Calculated properties

InGa2TeSe2 (P3m1), neutral Ga vacancy (next to 1 In and 3 Se), 48-atom cell, from the pure elements by r2SCAN+D4 (remark: doubtful: it includes the strain energy of another functional's geometry) -> defect formation energy 2.36 eV
Pd2Ni (I4/mmm), neutral H at an interstitial site, 27-atom cell, Pd-rich by SevenNet-0 (machine-learned potential) -> defect formation energy -0.23 eV
CrNi7 (Fm-3m), neutral vacancy on the Cr sublattice, 32-atom cell, Ni-rich by GGA-PBEsol -> defect formation energy 1.26 eV
BaCaSn2O6 (Pmn21), neutral Ca-on-Ba antisite defect, 40-atom cell, from the pure elements by MACE-MPA-0 (machine-learned potential) -> defect formation energy -0.26 eV